* amorphous InGaZnO4 (cooled at 270 K/ps), O atom (bonded to 1 In, 1 Ga and 1 Zn; 2.74 Å from the defect) at two interstitial H from a split H2 (charge 0; as one H on metal and a hydroxyl; the metals nearest to either H are Zn at 1.7 Å, In at 2.1 Å, Zn at 2.5 Å, Zn at 2.5 Å and In at 2.7 Å): LAK on r2SCAN geometries (remark: such values missed their lab check; a learned potential made the glass) ¹⁷O quadrupole coupling constant (C_Q) 5.31 MHz